{"formula": "brownmillerite dicalcium aluminate", "xc": "PBEsol", "low-frequency dielectric constant": 12.3}
{"formula": "PbSiO3 (lead metasilicate)", "sg": "Pm-3m, cubic", "case": "under biaxial strain of -4.5% in the (001) plane, other dimensions fixed", "xc": "PBEsol", "low-frequency dielectric constant": 42.4}
{"formula": "Sr5Mg3Ge4", "sg": "P-43m, cubic", "xc": "PBEsol", "remark": "doubtful", "low-frequency dielectric constant": 21.0}
{"formula": "ZnHfO3", "sg": "R-3, rhombohedral", "xc": "r2SCAN", "low-frequency dielectric constant": 19.7}